DFT results

LaRh₂Zn₂B in No. 123
functional: PBEsol
mean atomic volume: 16 Å3/atom

Zn₂Hg₄Se₃S₃ in No. 1
functional: r²SCAN
remark: without LO-TO splitting
highest optical phonon frequency at Γ: 304 1/cm

V₂W₃ in No. 166
functional: r2SCAN+D3(BJ)-ATM
mean atomic volume: 15 Å3/atom

Cd₅HgZn₂Te₈ in No. 156
functional: MS0
remark: doubtful: it includes the strain energy of another functional's geometry
formation enthalpy: -0.4 eV atom⁻¹

HfSe₃ in No. 11, shear strain of +0.75% between the [100] and [010] directions
functional: r2SCAN+D3(BJ)
lowest Γ-point phonon frequency excluding acoustic modes (imaginary reported as negative): 49.40 1/cm

AuZn3 in Pm-3m, on the lattice of AuNi3
functional: HSE06
lowest Γ-point phonon frequency excluding acoustic modes (imaginary reported as negative): 132.4 1/cm

LaAl in No. 194
functional: MACE-MPA-0 (machine-learned potential)
mean atomic volume: 26 Å3/atom

CdBr₃ in No. 5
functional: HSE06
formation enthalpy: -0.8 eV atom⁻¹

SnSi₅C₆ in No. 156
functional: PET-OMat-S (machine-learned potential)
lowest Γ-point phonon frequency excluding acoustic modes (imaginary reported as negative): 95.88 1/cm
isotropic average of the lattice thermal conductivity tensor at 300 K: 122.3 W/m-K
basal-plane (⊥ c) lattice thermal conductivity at T = 300 K: 158.6 W/m-K
κL,c(300 K): 49.52 W/m-K
Tr(κL)/3 at 300 K with zero isotopic mass variance: 148.1 W/m-K

PdAg in No. 59, keeping the AuAg lattice
functional: LDA
D(E) averaged from about 0.2 eV below to about 0.2 eV above EF: 0.633 states/eV per atom
mean Fermi speed: 3.618 10⁵ m/s

SrCu₂O₂ in No. 141, +0.5% isotropic strain within the (001) plane
functional: PBEsol
strain energy per atom: 0.129 meV/atom
average in-plane stress (tensile positive): 0.477 GPa

Ge₂NiCl₆ in No. 147
functional: r2SCAN+rVV10
mean atomic volume: 24 Å3/atom

Mg₂HgGe in No. 225
functional: LDA
formation enthalpy: -0.2 eV atom⁻¹

Al₄AsSb₃ in No. 38
functional: MS-PBEl
formation enthalpy: -0.3 eV atom⁻¹

MgO in No. 156
functional: M08-HX
calculated Eg (direct): 8.060 eV
measured: MgO (Fm-3m): band gap = 8.0 eV (probably optical gap)

FeCu₃ in No. 123
functional: PBEsol+DMFT
largest screened d-shell local moment in the paramagnetic phase: 2.482 μ_B
maximum instantaneous local moment of a d shell: 2.649 μ_B

LiBrF₂ in No. 194
functional: PBEsol
remark: doubtful
static dielectric constant ε0: 37

PtGe₄S₂Se₃ in No. 160
functional: TASK
D(E) averaged from about 0.2 eV below to about 0.2 eV above EF: 0.366 states/eV per atom

Li₇TaO₆ in No. 146, -2.25% (112̄0) biaxial strain, out-of-plane dimension fixed
functional: r²SCAN
calculated Eg (direct): 5.324 eV

MoPtAl2 in P4/mmm, -2% biaxial strain in the (001) plane
functional: rev-vdW-DF2
lowest Γ-point phonon frequency excluding acoustic modes (imaginary reported as negative): 112.3 1/cm

GeGa2O4 in Ama2, +2% biaxial strain in the (010) plane
functional: HSE06
calculated bandgap energy: 4.5 eV

AcGaF₆ in No. 166, pressurized to 12 GPa
functional: PET-MAD-S 1.6+D3(BJ) (machine-learned potential)
mean atomic volume: 11 Å3/atom

SrPd2Au4 in I4/mmm
functional: PBEsol
C33: 216.3 GPa
C44: 33.19 GPa
Voigt-Reuss-Hill Poisson ratio ν_VRH: 0.360
polycrystalline P-wave velocity: 3.609 km/s
polycrystalline transverse sound velocity: 1.688 km/s
Debye temperature from elastic constants: 213.6 K

LaAgTe₂ in No. 113, keeping the TbAgTe₂ lattice
functional: HSE06
calculated bandgap energy: 1.4 eV